DFT results

When the reaction SiF* + H* → HF* + Si* on Si-terminated hexagonal MoSi2(10-11) is calculated with rev-vdW-DF2, the length of the breaking F-Si bond in the transition state is 2.00 angstrom, the transition-state F–H distance for the bond being formed is 1.18 angstrom, the ν_imag of the transition state (magnitude, slab frozen) is 849 1/cm, the net Bader charge of the adsorbate at the transition state is -0.09 e and the ZPE correction to the forward barrier is -0.10 eV.

When SiClF3* -> SiClF2* + F* on RhSi(011) with the MnP structure, Si-terminated, in the b < a < c setting is calculated with rev-vdW-DF2, the length of the breaking F-Si bond in the transition state is 1.70 angstrom, the ν_imag of the transition state (magnitude, slab frozen) is 154 1/cm, the net Bader charge of the adsorbate at the transition state is -0.32 e and the ZPE correction to the forward barrier is -0.03 eV.

We ran rev-vdW-DF2 on cleavage of fluorine from surface-bound SiClF, with SiCl and F both staying adsorbed, on NbSi2(10-12) terminated by silicon (remark: the surface itself rearranges) and found that its length of the breaking F-Si bond in the transition state is 2.24 angstrom, its ν_imag of the transition state (magnitude, slab frozen) is 162 1/cm, its net Bader charge of the adsorbate at the transition state is -0.74 e and its ZPE correction to the forward barrier is -0.03 eV.

When SiF* + H* → HF* + Si* on an Ni/Si-terminated NiSi(111) slab is calculated with rev-vdW-DF2, the length of the breaking F-Si bond in the transition state is 2.04 angstrom, the transition-state F–H distance for the bond being formed is 1.12 angstrom, the ν_imag of the transition state (magnitude, slab frozen) is 719 1/cm, the net Bader charge of the adsorbate at the transition state is 0.03 e and the ZPE correction to the forward barrier is -0.09 eV.

When the surface reaction SiF(ads) → F(ads) + Si(ads) on Mo(110) is calculated with rev-vdW-DF2, the length of the breaking F-Si bond in the transition state is 2.20 angstrom, the ν_imag of the transition state (magnitude, slab frozen) is 205 1/cm, the net Bader charge of the adsorbate at the transition state is -0.66 e and the ZPE correction to the forward barrier is -0.03 eV.